Calculated properties

| Compound | Symmetry | Case | Functional | Remark | Dipolar hyperfine constant T for ⁴⁷Ti (A∥ = a_iso + 2T) [MHz] |
|---|---|---|---|---|---|
| rutile TiO2 | - | H_i-H_i pair, charge 0, spin 1, about C1 symmetry, nucleus: Ti with 6 O at 1.99 to 2.04 Å, 7.49 Å from the atom with the most spin | DFT-HSE06 | hardly checked against measurements for such a metal; the orbital term is left out, and may be large | 6.57 |
| rock salt MgO | - | Na_Mg-Ti_Mg pair, charge 0, spin 1/2, about Cs symmetry, nucleus: Ti with 6 O at 1.98 to 2.12 Å, part of the defect and with the most spin | DD-PBE0 on HSE06 geometries | transition-metal guests' couplings missed their lab check; the orbital term is left out, and may be large | 17.9 |
| wurtzite AlN | P63mc | O on N's site next to Ti on Al's site, charge -1, spin 3/2, about C1 symmetry, nucleus: Ti with 3 N at 2.06 to 2.21 Å and 1 O at 2.16 Å, part of the defect and with the most spin | r2SCAN on HSE06 geometries | transition-metal guests' couplings missed their lab check; the orbital term is left out, and may be large; in a test radical the isotropic part was over 25% off the all-electron value | -1.97 |
| diamond cubic Si | No. 227 | Ti_i, charge 0, spin 1, about C3v symmetry, nucleus: Ti with 10 Si at 2.43 to 2.78 Å, part of the defect and with the most spin | DD-PBE0 on HSE06 geometries | transition-metal guests' couplings missed their lab check; the ground state is unsure; the orbital term is left out, and may be large | 2.03 |
| alpha-quartz GeO2 | No. 152 | Ti_Ge, charge +1, spin 1/2, about C1 symmetry, nucleus: Ti with 4 O at 1.76 to 1.99 Å, part of the defect, 1.99 Å from the atom with the most spin | PBEsol on HSE06 geometries | transition-metal guests' couplings missed their lab check; a lower, rearranged state exists; the orbital term is left out, and may be large | -0.18 |
| ferroelectric orthorhombic HfO2 | - | F_O-Ti_Hf pair, charge +2, spin 1/2, on the O site with 3 Hf at a mean 2.10 Å, about C1 symmetry, nucleus: Ti with 6 O at 1.88 to 2.10 Å and 1 F at 2.47 Å, part of the defect, 2.1 Å from the atom with the most spin | r2SCAN on HSE06 geometries | transition-metal guests' couplings missed their lab check; the electron may be partly the host's own; the orbital term is left out, and may be large; in a test radical the isotropic part was over 25% off the all-electron value | 0.18 |
| β-Ga2O3 | No. 12 | Al_Ga-Ti_Ga pair, charge 0, spin 1/2, on the Ga site with 6 O at a mean 2.00 Å and the Ga site with 6 O at a mean 2.00 Å, about C1 symmetry, nucleus: Ti with 6 O at 1.96 to 2.15 Å, part of the defect and with the most spin | DD-PBE0 on HSE06 geometries | transition-metal guests' couplings missed their lab check; the orbital term is left out, and may be large | 17.3 |
| antiferrodistortive SrTiO3 | - | Mo_Ti, charge -1, spin 3/2, about C4h symmetry, nucleus: Ti with 6 O at 1.88 to 1.99 Å, 3.9 Å from the atom with the most spin, mean of 6 alike | DD-PBE0 on HSE06 geometries | hardly checked against measurements for such a metal; some of the distortion may be the host's own; the orbital term is left out, and may be large | -0.26 |